{"compound": "bare amorphous HfO2 substrate", "system": "MoO2Cl2 adsorbed on a full inhibitor layer of aniline (bound by aniline → C6H6N* + H*; 1.7 per nm²), A = 1.19 nm² per cell", "method": "rev-vdW-DF2//r²SCAN+rVV10", "remark": "not checked against measurements; one patch of a glass that a learned potential made", "molecular adsorption energy (negative if bound) [eV]": -1.32}